Simulation summary

Cd5TeS4 [P3m1]; r2SCAN+rVV10; elastic constant (C11) 79.2 GPa; elastic constant (C12) 49.1 GPa; elastic constant (C13) 42.6 GPa; elastic constant (C33) 87.5 GPa; elastic constant (C44) 12.1 GPa; elastic constant (C14) -1.1 GPa